Calculations on Ga2STe2 [Cc] with GGA-PBEsol yield a mean electron effective mass of 0.25 m_e.
With r²SCAN, we obtain for LiYS2 [P-3m1] a mean electron effective mass of 0.61 m_e.